Calculated properties

Si(100)-(2×1):H with one H on each dimer atom, etch step (*O)(*Si)(*SiH)SiF + HF(g) + H2O(g) → (*O)(*Si)SiF2 + *SiH2 + H2O(g) (HF breaking the Si-Si dimer bond, with H2O as the proton's relay; O inserted in one of its back bonds), 1.18 nm² surface cell
functional: HSE06-D3(BJ)//r2SCAN+rVV10
remark: not checked against measurements
total binding energy of the two co-adsorbed molecules before reaction (negative if bound): -0.81 eV
ΔEr from isolated reactants to desorbed products: -1.73 eV
reaction energy before product desorption, relative to the separated reactants: -1.93 eV
E_des(product): 0.20 eV

H-terminated Ge(100)-(2×1) (one H per dimer atom), etch step (*Ge)2(*GeH)GeH + H2O(g) + H2O(g) → (*Ge)2GeH(OH) + *GeH2 + H2O(g) (H2O breaking the Ge-Ge dimer bond, with a second H2O as the proton's relay), 1.28 nm² surface cell
functional: r2SCAN+rVV10
remark: not checked against measurements
total binding energy of the two coadsorbed reactants relative to the free molecules and surface (negative if bound): -0.60 eV
relative energy of the separated products (separated reactants = 0): 0.05 eV
energy of the adsorbed products relative to the separated reactants: -0.35 eV
E_des of the gaseous product: 0.40 eV

amorphous SiO2 surface bearing 4.1 Si-CH3 groups per square nanometer, etch step (*O)3Si(CH3) + HF(g) + H2O(g) → (*O)2SiF(CH3) + *OH + H2O(g) (HF breaking the Si-O back bond, with H2O as the proton's relay), at the silicon atom originally bound to oxygen at 1.62, 1.64 and 1.67 Å and to carbon at 1.85 Å, with the 1.62 Å bond being cleaved, 1.45 nm² slab model
functional: HSE06-D3(BJ)//r2SCAN+rVV10 with a ωB97M-V cluster correction
remark: not checked against measurements; one patch of a glass that a learned potential made; one site of one small amorphous model
total binding energy of the two coadsorbed reactants relative to the free molecules and surface (negative if bound): -1.00 eV

β-Si3N4(0001) terminated with 6.0 OH/nm² and 6.0 NH/nm², etch step (*N)2(*NH)SiF + HF(g) + H2O(g) → (*N)(*NH)SiF2 + *NH + H2O(g) (HF breaking the Si-N back bond (to *N), with H2O as the proton's relay), 1.50 nm² surface cell
functional: RPBE//r2SCAN+rVV10
remark: not checked against measurements; the surface is metastable, as it has a lower form
total binding energy of the two co-adsorbed molecules before reaction (negative if bound): -0.54 eV
ΔEr from isolated reactants to desorbed products: 0.71 eV
ΔE (separated reactants → separated products, best site): 0.12 eV
reaction energy before product desorption, relative to the separated reactants: 0.52 eV